{"compound": "As at the symmetric Σ7 [-111] tilt grain boundary on the (321) plane in bcc Mo", "system": "solute swapped for a Mo atom 1.8 Å from the plane of the boundary, one per 0.93 nm² of boundary area", "method": "r²SCAN", "remark": "this method missed its lab check", "segregation energy relative to a substitutional site in bulk Mo (negative = favorable segregation) [eV]": -1.19}
{"compound": "Zn-segregated Mo(110)/TiN(001) coincidence interface", "system": "0.84 nm² of interface per solute atom, surface cell ratio 12:10, relative rotation 26.2°, residual TiN strain -1.9% / -4.1%", "method": "GGA-PBEsol", "remark": "not checked against measurements; an idealized interface, with no sites tried inside the TiN", "energy change on moving the solute from a substitutional site in bulk Mo to the most stable segregation site [eV]": -0.71}